DFT results

Formula & Symmetry & Method & Frequency ω of the strongest infrared-active mode [cm⁻¹] & Integrated intensity of the strongest infrared absorption band [km/mol] & Total infrared intensity [km/mol] & Highest polar longitudinal optical phonon frequency [cm⁻¹] \\
\hline
Zr$_3$Tl$_2$OF$_{12}$ & R$\bar{3}$m, rhombohedral & r2SCAN & 450 & 1583 & 7798 & 673 \\